Q: What does r²SCAN give for the BiCa/a-ZrO2 interface (remark: a learned potential made the glass; this method failed a lab check: effective work function on HfO₂)?
A: The WF_eff is 3.583 eV.

Q: What does r²SCAN give for Re3Ti on amorphous HfO2 (remark: a learned potential made the glass; this method failed a lab check: effective work function on HfO₂)?
A: The WF_eff is 3.843 eV.